Computed values

formula; symmetry; system; method; remark; result
pristine Mo(110); -; "Mo(CO)6 adsorbed on a full inhibitor layer of aniline (bound by aniline → C6H6N* + ½ H2; 2.6 per nm²), less one molecule per cell,, supercell area 1.54 nm², p_gas = 10 Pa"; transition-state theory on optB88-vdW//r²SCAN+rVV10; "not checked against measurements; with estimated vibrations"; base-10 logarithm of the equilibrium fractional coverage of the intact adsorbate at 250 °C, without reactions -9.0
protolytic elimination of C2H6 from Al(C2H5)3 + N2H4 to form Al(NH2NH)(C2H5)2 in the gas phase; -; -; transition-state theory with Eckart tunneling on r²SCAN-D4//ωB97X-D3(BJ); the same calculation in ωB97M-V missed its lab check on rates; "decadic logarithm of the reaction rate constant in cm³ per molecule per second at 100 °C in the high-pressure limit -14.2; decadic logarithm of the reaction rate constant in cm³ per molecule per second at 200 °C in the high-pressure limit -14.3; decadic logarithm of the reaction rate constant in cm³ per molecule per second at 300 °C in the high-pressure limit -14.3; decadic logarithm of the reaction rate constant in cm³ per molecule per second at 400 °C in the high-pressure limit -14.2"
gas-phase abstraction from SiH3CH3 by atomic bromine to form SiH2CH3 and HBr; -; -; collision-limit rate theory on PBE0-D3(BJ)//ωB97X-D3(BJ); no saddle was found, and the real rate may be far lower; "upper limit to log₁₀ k at 100 °C (high-pressure limit, k in cm³ molecule⁻¹ s⁻¹) -9.6; upper limit to log₁₀ k at 200 °C (high-pressure limit, k in cm³ molecule⁻¹ s⁻¹) -9.4; upper limit to log₁₀ k at 300 °C (high-pressure limit, k in cm³ molecule⁻¹ s⁻¹) -9.4; upper limit to log₁₀ k at 400 °C (high-pressure limit, k in cm³ molecule⁻¹ s⁻¹) -9.3"
gaseous Hf(OMe)3(SMe); -; name: (methanethiolato)trimethoxohafnium; r²SCAN-D4//ωB97X-D3(BJ); not checked against measurements; "VIE 8.08 eV; adiabatic ionisation potential (AIP) 7.83 eV"
the reaction Me-amd* + CH3CH2OH* → HMe-amd* + CH3CH2O* on Ni(111); -; HMe-amd: N,N'-dimethylacetamidine, Me-amd: N,N'-dimethylacetamidinate; RPBE//rev-vdW-DF2; not checked against measurements; reaction energy with each species adsorbed separately 0.11 eV
V on Mo (substitutional) in a freestanding 2H-MoTe2 monolayer; -; -; r²SCAN+rVV10 with spin–orbit coupling; such values missed their lab check; "acceptor level (0/−) above E_v 0.35 eV; acceptor level (0/−) below E_c 0.69 eV; defect level ε(0/-1) with respect to the vacuum level -4.60 eV"
ZnS; F-43m; coherent twin interface on the (111) plane, rotational twin, in-plane biaxial tension, ε = +2%; PBEsol on r²SCAN geometries; not checked against measurements; fault energy per unit area 8.3 mJ/m²
bixbyite In2O3; -; In vacancy, charge +2, spin 3/2, on the In site with 6 O at a mean 2.19 Å, about C2 symmetry, nucleus: In with 6 O at 2.12 to 2.47 Å, 4.16 Å from the atom with the most spin, mean of 2 alike; HSE06; "a lower, rearranged state exists; the state is in doubt; the ground state is unsure"; "quadrupolar coupling constant C_Q of ¹¹⁵In 211 MHz; quadrupole asymmetry parameter 0.35; spin-up minus spin-down electron count in the atom's Voronoi cell -0.001 electrons; l = 0 projected spin population in the atom's PAW sphere -0.001 electrons; p-projected spin magnetization within the atom's PAW sphere -0.001 electrons; d contribution to the site's PAW-sphere spin magnetisation 0.001 electrons"
C; Fd-3m; interstitial C next to interstitial C, charge +1, C2h symmetry, local vibrational mode: the highest of 5 found about its light atoms, shared by the defect's C and C; r2SCAN; the defect has a further local mode, which wasn't calculated; angle between ⟨111⟩ and the displacement of one of the two C atoms in the defect 3 degrees
the aqueous cleavage of the Si-O bond of Si(OH)3-OSiH3 (a cluster model of SiO2) by HF; -; 3 further explicit waters, etchant at 1 mol/L, associative path; r²SCAN-D4/SMD//B3LYP-D4; "this method missed its lab check; in ωB97M-V/SMD it lies below a neighboring minimum, so is no barrier from that side"; "Gibbs free energy change from the isolated reactants to the second transition state (hydrogen transfer) at 25 °C 32.3 kJ mol⁻¹; ΔG(TS3, Si–O cleavage) vs. separated reactants at 25 °C 38.4 kJ mol⁻¹"
face-centred cubic Cu(111) contact with a 4-atomic-layer hexagonal close-packed Ru(0001) interlayer; -; bottom-up layer order, 13:12:13 surface meshes in the common cell, largest strain 1.8%, in-plane misorientation of close-packed rows 16° between layers 1 and 2 and 16° between layers 2 and 3, crystal axes of the two leads aligned; r2SCAN; an idealized interface; "interlayer distance between the lower Cu and Ru 2.28 angstrom; minimum Cu–Ru separation between Ru and the underlying Cu 2.46 angstrom"
thermal ALD of NiSi on Ni/Si-terminated NiSi(111) from Ni(iPr-amd)2, then Si3H8; -; doses: 10 Pa for 2 s then 100 Pa for 10 s, with 5 s purges, iPr-amd: N,N'-diisopropylacetamidinate; a mean-field microkinetic model on r²SCAN+rVV10//rev-vdW-DF2 (worse than guessing on published processes); "this model missed its lab check; growth from the precursor alone may be false; the precursor already loosens a ligand as it lands; the model has no sink for the precursor's carbon, so any that stays limits growth; no growth of NiSi, with solid SiC favoured; that may be false, as this functional puts deposition too far uphill"; "net Ni GPC at 400 °C 0.00 atoms/nm²; net Si GPC at 400 °C 0.00 atoms/nm²"